First-principles data

Task: estimate the harmonic transition-state theory on r²SCAN+rVV10//rev-vdW-DF2 result for the reaction SiH4* → SiH3* + H* on Si-terminated TaSi2(10-12) precovered with 7.9 Br per nm² (1.53 nm² cell) (remark: the same calculation in rev-vdW-DF2 missed its lab check on clean surfaces' barriers; the surface itself rearranges; an adsorbed state may be short-lived; the layer has a lower arrangement that the search missed; the layer rearranges into a higher form than its reference, and a lower one may exist; may include a further rebuilding of the surface; getting through the layer probably has a higher barrier).
Answer: base-10 logarithm of the per-site reverse rate constant in s⁻¹ at 300 °C and unit coverages 7.2

Task: estimate the harmonic transition-state theory on optB88-vdW//rev-vdW-DF2 result for the dissociation of adsorbed CHC into adsorbed C2 and H on the Si/Ti-terminated Ti5Si3(0001) surface (remark: the same calculation in rev-vdW-DF2 missed its lab check on barriers; the program warned about an electronic state; an adsorbed atom has sunk below the surface).
Answer: base-10 logarithm of the per-site reverse rate constant in s⁻¹ at 300 °C and unit coverages -10.4